First-principles data

bilayer of α-In2Se3-type Al2Se3 (fourfold side up) on α-In2Se3-type Al2Se3 (fourfold side down) in AbBcA AcBbA stacking, bottom-up stacking notation, uppercase anions by rev-vdW-DF2 (remark: not checked against measurements; sensitive to the choice of valence shells) -> total energy relative to the AbBcA BaCcB stacking 74.48 meV per unit cell, interlayer distance between facing atomic planes 3.861 Å